1. Mo5Ta in No. 10, +1% [100] uniaxial strain: CHGNet 0.3.0 (machine-learned potential) total energy per atom referenced to zero strain 0.454 meV/atom, σ_uniaxial (tensile > 0) 0.896 GPa
2. Ga3Co4Mn in No. 166, biaxial ε∥ = -3.6%, (0001) plane: HISS (remark: doubtful) total energy per atom referenced to zero strain 25.16 meV/atom, ⟨σ∥⟩ (tension positive) -9.096 GPa
3. ordered InAs0.75Sb0.25 in No. 160, (0001) biaxial strain, ε∥ = -1.5%, ε⊥ = 0: r²SCAN total energy per atom referenced to zero strain 5.631 meV/atom, ⟨σ∥⟩ (tension positive) -2.065 GPa
4. AgSr2LiO4 in No. 123, +3% [001] uniaxial strain: MACE-MPA-0+D3(BJ) (machine-learned potential) total energy per atom referenced to zero strain 5.978 meV/atom, σ_uniaxial (tensile > 0) 4.536 GPa
5. MgAgCsTe2 in No. 119, +1.5% [100] uniaxial strain: PBEsol+D3 total energy per atom referenced to zero strain 1.121 meV/atom, σ_uniaxial (tensile > 0) 0.683 GPa
6. tetradymite (Bi2Te2S), shear strain of +2.25% between the [1-100] and [0001] directions: r2SCAN+rVV10 total energy per atom referenced to zero strain 0.732 meV/atom, τ_shear 0.310 GPa
7. Ga2SiS in I-42d, +2% uniaxial strain along [100], other dimensions held: GGA-PBEsol total energy per atom referenced to zero strain 2.581 meV/atom, σ_uniaxial (tensile > 0) 1.924 GPa
8. ordered Sn0.5Ge0.5Se2 in No. 12, biaxial ε∥ = +1.5%, (100) plane: BEEF-vdW total energy per atom referenced to zero strain 4.082 meV/atom, ⟨σ∥⟩ (tension positive) 1.546 GPa